MgRhSn [#189]
functional: DFT-r2SCAN
stiffness matrix element C11: 187 GPa
stiffness matrix element C12: 104 GPa
stiffness matrix element C13: 85.9 GPa
stiffness matrix element C33: 102 GPa
stiffness matrix element C44: 51.4 GPa